Task: estimate the PBE result for a sheet of Nb2SnMoS8 (+3.2% uniaxial strain along a shortest lattice vector).
Answer: in-plane strain perpendicular to the loading direction -1.270 %

Task: estimate the PBEsol result for IrCoNi2Si4 in Pm, no. 6.
Answer: lattice parameter along the a axis 5.197 angstrom, lattice constant b 3.264 angstrom, unit cell dimension c 5.854 angstrom, density ρ 8.043 g cm⁻³, average distance from each atom to its closest neighbor 2.294 angstrom and lattice angle β of the conventional cell 90.06 °

Task: estimate the SevenNet-0+D3(BJ) (machine-learned potential) result for GeSiO4 in Cmmm, no. 65.
Answer: V/N 8.7 Å3/atom

Task: estimate the PBEsol result for B11 TiAg (ε_[100] = +1.5%, uniaxial).
Answer: near-Fermi-level density of states (DOS, window half-width ≈ 0.2 eV) 0.432 states/eV per atom, average v_F 4.256 10⁵ m/s, ΔE vs. the undeformed cell 1.542 meV per atom and uniaxial tensile stress (negative in compression) 2.215 GPa

Task: estimate the PET-OMAD-S (machine-learned potential) result for an isolated sheet of ScSb3Te6.
Answer: E_form -0.37 eV per atom

Q: What does PET-OMat-S (machine-learned potential) give for MnFeNi2 in Pmmm (+2% biaxial strain in the (100) plane, other dimensions held)?
A: The ΔE vs. the undeformed cell is 9.831 meV per atom and the mean in-plane normal stress in the tension-positive convention is 6.561 GPa.

Q: What does PBE give for Ta3VO10 in Pm, no. 6 (remark: doubtful)?
A: The electron effective mass m* is 1.53 m_0.

Q: What does r²SCAN give for SnSi2CGe2 in I-4m2, no. 119?
A: The lattice parameter along the a axis is 3.727 angstrom, the unit cell dimension c is 16.48 angstrom, the density ρ is 4.819 g cm⁻³ and the average distance from each atom to its closest neighbor is 2.255 angstrom.

Q: What does PET-OMat-S (machine-learned potential) give for Mn2FeTe3 in R32, no. 155 (-2.25% isotropic strain within the (0001) plane)?
A: The ΔE vs. the undeformed cell is 3.230 meV per atom and the mean in-plane normal stress in the tension-positive convention is -0.759 GPa.

Q: What does PET-OMat-S+D3(BJ) (machine-learned potential) give for NaFeN in P6_3mc, no. 186 (-1% isotropic strain within the (10-10) plane) (remark: without LO-TO splitting)?
A: The highest-frequency Γ mode without LO–TO splitting is 641 1/cm.

Q: What does HSE06 give for Sn4SSe3 in Cc (remark: doubtful: it includes the strain energy of another functional's geometry)?
A: The total energy with respect to the Pm-ordered phase is 2.841 meV per atom.

Q: What does PBE give for an isolated sheet of In3GaS4 (-1% in-plane biaxial strain)?
A: The electron effective mass m* is 0.27 m_0.

Task: estimate the LDA result for KCs3BrICl2 in P4/mmm, no. 123 (strained +1.5% in shear between [001] and [100]).
Answer: direction-averaged hole mass m_h (harmonic mean) 0.887 m_0, ΔE vs. the undeformed cell 0.115 meV per atom and shearing stress 0.058 GPa

Task: estimate the MACE-MPA-0 (machine-learned potential) result for InGaAl2O6 in R3.
Answer: lowest Γ-point phonon frequency excluding acoustic modes (imaginary reported as negative) 149.6 1/cm

Task: estimate the PET-OMat-S (machine-learned potential) result for Ga4AlN2Sb3 in R3m, no. 160.
Answer: E_form 0.19 eV per atom

Q: What does r²SCAN give for RbSr3AsSe2 in P4/mmm, no. 123 ((001)-plane biaxial strain: -3%, cell clamped out of plane)?
A: The near-Fermi-level density of states (DOS, window half-width ≈ 0.2 eV) is 0.180 states/eV per atom, the ΔE vs. the undeformed cell is 17.86 meV per atom and the mean in-plane normal stress in the tension-positive convention is -2.727 GPa.

Q: What does PBE give for an isolated sheet of InS (+6% in-plane biaxial strain)?
A: The IP is 6.05 eV.

Q: What does optB88-vdW give for TaTiCN in P3m1, no. 156?
A: The calculated bandgap energy is 0.00 eV.

Q: What does PBE give for Co3NiSi8 in Pm-3m, no. 221 (-3% isotropic strain within the (110) plane)?
A: The density ρ is 5.125 g cm⁻³, the average distance from each atom to its closest neighbor is 2.272 angstrom, the shortest Co nearest-neighbour distance is 2.269 angstrom, the distance from Co to its farthest first-shell neighbor is 2.315 angstrom and the ε_⊥ (normal to the (110) plane) is 2.344 %.

Task: estimate the PBEsol result for LiSbS2 in R-3m, no. 166.
Answer: calculated bandgap energy 0.86 eV

Q: What does LDA give for GaY2BN4 in Cm, no. 8?
A: The electron effective mass m* is 0.34 m_0.

Experimentally, unstrained SiO2 (amorphous, fused silica) has a band gap of 9.0 eV (298 K).
Task: estimate the HSE06@PBE result for alpha-cristobalite SiO2 in P41212 (+2% biaxial strain in the (100) plane).
Answer: calculated bandgap energy 7.34 eV

Task: estimate the PBEsol result for HfNb3WC5 in R3m, no. 160.
Answer: near-Fermi-level density of states (DOS, window half-width ≈ 0.2 eV) 0.306 states/eV per atom

Q: What does PBE0@PBE give for In3GaSe3S in P3m1 (-1% biaxial strain in the (0001) plane)?
A: The calculated minimum direct band gap is 1.939 eV.